MoOs5Si4 (P4/mmm)
functional: r2SCAN
calculated E_gap: 0.00 eV

P4S5 (P21)
functional: HSE06
calculated E_gap: 3.13 eV

orthorhombic perovskite BaCeO3 (Pnma, orthorhombic)
functional: HSE06
calculated E_gap: 4.13 eV
observed: band gap 3.2 eV (perovskite)

RaBaGe (Pnma)
functional: HSE06
calculated E_gap: 0.40 eV